Simulation summary

Q: What does r²SCAN-D4//ωB97X-D3(BJ) give for gaseous SiEt3 (name: triethylsilicon) (remark: not checked against measurements)?
A: The vertical ionization energy is 7.09 eV, the AIE is 6.07 eV, the VEA is 0.22 eV and the anion VDE is 1.36 eV.

Task: estimate the PBE0-D3(BJ)//ωB97X-D3(BJ) result for gaseous Sn(OMe)2 (name: dimethoxotin) (remark: not checked against measurements).
Answer: vertical ionization energy 9.18 eV, ionization energy (adiabatic, cation rearranged) 8.25 eV, VEA 0.41 eV, AEA 0.73 eV and anion VDE 1.08 eV

Task: estimate the B2GP-PLYP-D3(BJ)//ωB97X-D3(BJ) result for gaseous SiFI (name: fluoroiodosilylene).
Answer: vertical ionization energy 9.54 eV and AIE 9.33 eV

Task: estimate the PBE0-D3(BJ)//ωB97X-D3(BJ) result for gaseous BH2(CO) (name: carbonyldihydridoboron) (remark: not checked against measurements).
Answer: vertical ionization energy 9.13 eV, AIE 8.86 eV, VEA 0.94 eV, AEA 1.08 eV and anion VDE 1.19 eV

Task: estimate the PBE0-D3(BJ)//ωB97X-D3(BJ) result for gaseous PO(OH) (name: hydroxooxophosphorus) (remark: not checked against measurements).
Answer: vertical ionization energy 11.08 eV, AIE 10.80 eV, AEA 0.44 eV and anion VDE 0.72 eV

Task: estimate the ωB97M-V//ωB97X-D3(BJ) result for gaseous SCl (name: sulfur monochloride) (remark: not checked against measurements).
Answer: vertical ionization energy 9.70 eV, VEA 2.31 eV and anion VDE 2.60 eV

Task: estimate the ωB97M-V//ωB97X-D3(BJ) result for gaseous InMe2(OMe) (name: methoxodimethylindium) (remark: not checked against measurements).
Answer: vertical ionization energy 9.10 eV, AIE 8.23 eV, AEA 0.49 eV and anion VDE 1.35 eV

Q: What does r²SCAN-D4//ωB97X-D3(BJ) give for gaseous Ir(acac) (name: (acetylacetonato)iridium) (remark: not checked against measurements)?
A: The vertical ionization energy is 6.88 eV, the AIE is 6.85 eV and the VEA is 0.53 eV.

Q: What does PBE0-D3(BJ)//ωB97X-D3(BJ) give for gaseous ZnEt(OSiH3) (name: ethyl(siloxo)zinc) (remark: not checked against measurements)?
A: The vertical ionization energy is 9.70 eV, the AIE is 9.29 eV, the AEA is 0.17 eV and the anion VDE is 1.17 eV.

Task: estimate the r²SCAN-D4//ωB97X-D3(BJ) result for gaseous Si(NMe2)(OH) (name: (dimethylamido)(hydroxo)silicon) (remark: not checked against measurements).
Answer: vertical ionization energy 8.44 eV and AIE 7.99 eV

Q: What does PBE0-D3(BJ)//ωB97X-D3(BJ) give for gaseous Ru(Me-amd)2(CO) (name: carbonylbis(N,N'-dimethylacetamidinato)ruthenium) (remark: not checked against measurements)?
A: The vertical ionization energy is 6.39 eV, the AIE is 6.23 eV, the adiabatic EA (anion rearranges during geometry optimization) is 0.79 eV and the VDE (rearranged anion) is 2.02 eV.

Q: What does ωB97M-V//ωB97X-D3(BJ) give for gaseous GaH(OiPr) (name: hydrido(isopropoxo)gallium) (remark: not checked against measurements)?
A: The vertical ionization energy is 7.83 eV, the AIE is 6.77 eV, the VEA is 0.99 eV, the AEA is 1.61 eV and the anion VDE is 2.00 eV.

Q: What does CCSD(T)//ωB97X-D3(BJ) give for gaseous Zr(OtBu) (name: (tert-butoxo)zirconium) (remark: not checked against measurements)?
A: The vertical ionization energy is 6.03 eV, the AIE is 5.97 eV, the VEA is 0.21 eV, the AEA is 0.33 eV and the anion VDE is 0.47 eV.

Q: What does ωB97M-V//ωB97X-D3(BJ) give for gaseous Mo(PhEt)2 (name: bis(ethylbenzene)molybdenum) (remark: not checked against measurements)?
A: The vertical ionization energy is 5.09 eV and the AIE is 5.11 eV.

Task: estimate the ωB97M-V//ωB97X-D3(BJ) result for gaseous MoF(NH2) (name: amidofluoromolybdenum) (remark: not checked against measurements).
Answer: vertical ionization energy 7.96 eV, AIE 7.69 eV and VEA 0.72 eV

Q: What does ωB97M-V//ωB97X-D3(BJ) give for gaseous MoMe(CO)2 (name: dicarbonyl(methyl)molybdenum) (remark: not checked against measurements)?
A: The vertical ionization energy is 7.39 eV, the AIE is 6.98 eV and the VEA is 1.13 eV.

Task: estimate the ωB97M-V//ωB97X-D3(BJ) result for gaseous ZnCl(NC4H8) (name: chloro(pyrrolidino)zinc) (remark: not checked against measurements).
Answer: vertical ionization energy 8.00 eV, AIE 7.58 eV, AEA 0.58 eV and anion VDE 1.82 eV

Task: estimate the B2GP-PLYP-D3(BJ)//ωB97X-D3(BJ) result for gaseous Ta(NEt2)3 (name: tris(diethylamido)tantalum) (remark: not checked against measurements).
Answer: vertical ionization energy 4.75 eV and AIE 4.55 eV

Q: What does B2GP-PLYP-D3(BJ)//ωB97X-D3(BJ) give for gaseous Ge(OH)(Me-amd) (name: (N,N'-dimethylacetamidinato)(hydroxo)germanium) (remark: not checked against measurements)?
A: The vertical ionization energy is 8.19 eV, the AIE is 7.49 eV, the adiabatic EA (anion rearranges during geometry optimization) is 0.00 eV and the VDE (rearranged anion) is 0.95 eV.

Task: estimate the r²SCAN-D4//ωB97X-D3(BJ) result for gaseous NbOBr2 (name: dibromooxoniobium) (remark: not checked against measurements).
Answer: vertical ionization energy 8.71 eV, AIE 8.35 eV, VEA 1.88 eV, AEA 2.16 eV and anion VDE 2.36 eV

Task: estimate the r²SCAN-D4//ωB97X-D3(BJ) result for gaseous Ga(NMe2)3 (name: tris(dimethylamido)gallium) (remark: this method's mean absolute error is over its lab check's limit).
Answer: vertical ionization energy 6.96 eV

Q: What does r²SCAN-D4//ωB97X-D3(BJ) give for gaseous BBr (name: boron monobromide) (remark: this method's mean absolute error is over its lab check's limit)?
A: The vertical ionization energy is 9.54 eV.

Q: What does B2GP-PLYP-D3(BJ)//ωB97X-D3(BJ) give for gaseous GeHFCl2 (name: dichlorofluorogermane)?
A: The vertical ionization energy is 12.07 eV.

Q: What does PBE0-D3(BJ)//ωB97X-D3(BJ) give for gaseous In(allyl)Me (name: (allyl)(methyl)indium) (remark: not checked against measurements)?
A: The vertical ionization energy is 6.68 eV, the AIE is 5.90 eV and the VEA is 1.06 eV.

Q: What does ωB97M-V//ωB97X-D3(BJ) give for gaseous HfF4(PMe3) (name: tetrafluoro(trimethylphosphine)hafnium) (remark: not checked against measurements)?
A: The vertical ionization energy is 9.96 eV and the AIE is 8.52 eV.

Q: What does B2GP-PLYP-D3(BJ)//ωB97X-D3(BJ) give for gaseous SnCp2 (name: bis(cyclopentadienyl)tin) (remark: not checked against measurements)?
A: The vertical ionization energy is 7.76 eV, the ionization energy (adiabatic, cation rearranged) is 7.32 eV, the adiabatic EA (anion rearranges during geometry optimization) is 0.33 eV and the VDE (rearranged anion) is 1.42 eV.

Task: estimate the PBE0-D3(BJ)//ωB97X-D3(BJ) result for gaseous PtMe (name: methylplatinum) (remark: not checked against measurements).
Answer: vertical ionization energy 8.92 eV

Q: What does PBE0-D3(BJ)//ωB97X-D3(BJ) give for gaseous PdCpF (name: (cyclopentadienyl)fluoropalladium) (remark: not checked against measurements; a ground state's spin is unsure)?
A: The vertical ionization energy is 8.19 eV, the AIE is 7.83 eV, the VEA is 1.56 eV and the AEA is 2.02 eV.

Q: What does r²SCAN-D4//ωB97X-D3(BJ) give for gaseous Zr(NH2)(NMe2) (name: amido(dimethylamido)zirconium) (remark: not checked against measurements; a ground state's spin is unsure; not a one-electron transition, so may not be a spectrum's first strong band)?
A: The vertical ionization energy is 5.80 eV.

Q: What does CCSD(T)//ωB97X-D3(BJ) give for gaseous CoOCl2 (name: dichlorooxocobalt) (remark: not checked against measurements)?
A: The vertical ionization energy is 11.60 eV, the ionization energy (adiabatic, cation rearranged) is 10.77 eV, the VEA is 3.76 eV, the AEA is 4.47 eV and the anion VDE is 5.12 eV.

Q: What does PBE0-D3(BJ)//ωB97X-D3(BJ) give for gaseous InCl2(OtBu) (name: (tert-butoxo)dichloroindium) (remark: not checked against measurements)?
A: The vertical ionization energy is 9.82 eV, the VEA is 0.80 eV, the AEA is 2.07 eV and the anion VDE is 3.23 eV.

Task: estimate the ωB97M-V//ωB97X-D3(BJ) result for gaseous Mg(allyl)2 (name: bis(allyl)magnesium) (remark: not checked against measurements).
Answer: vertical ionization energy 7.72 eV, AIE 7.22 eV, adiabatic EA (anion rearranges during geometry optimization) 0.21 eV and VDE (rearranged anion) 1.00 eV